DFT results

According to DFT (PBEsol), the band of the symmetric Si-O stretch of OH bonded to Si (mixed with the Si-O stretch of OH bonded to Si; bend of OH bonded to Si; one mode per cell) at the reacting site before the step O-H* + SiMe3Cl → O-SiMe3* + HCl on amorphous SiO2 with 4.1 OH/nm² (supercell cross-section 1.5 nm²) (remark: one small patch, and a learned potential made the glass) has an average length of the stretching bonds of 1.620 Å.